When an unsupported (010) thin film of polar orthorhombic HfO2 (space group Pmn21) with a thickness of 5 metal-atom layers (indexed on a 3.4 × 5.1 × 3.8 Å cell, bare) is calculated with r2SCAN+rVV10 (remark: not checked against measurements), the effective coordination number in cation layer 1 (counted from the face with the higher vacuum level) is 5.1, the effective coordination number in cation layer 2 (counted from the face with the higher vacuum level) is 6.2, the effective coordination number in cation layer 3 (counted from the face with the higher vacuum level) is 6.4, the effective coordination number in cation layer 4 (counted from the face with the higher vacuum level) is 6.4 and the effective coordination number in cation layer 5 (counted from the face with the higher vacuum level) is 4.7.

We ran r2SCAN+rVV10 on a freestanding ZrO2 membrane with (101) faces and 7 cation layers, derived from the centrosymmetric Pbcn polymorph (indexed on a 5.0 × 5.6 × 5.2 Å cell, bare) (remark: not checked against measurements; the Pbcn crystal isn't quite a minimum) and found that its effective coordination number in cation layer 1 (counted from the face with the higher vacuum level) is 5.1, its effective coordination number in cation layer 2 (counted from the face with the higher vacuum level) is 5.5, its effective coordination number in cation layer 3 (counted from the face with the higher vacuum level) is 5.7, its effective coordination number in cation layer 4 (counted from the face with the higher vacuum level) is 5.7, its effective coordination number in cation layer 5 (counted from the face with the higher vacuum level) is 5.7 and its effective coordination number in cation layer 6 (counted from the face with the higher vacuum level) is 5.9.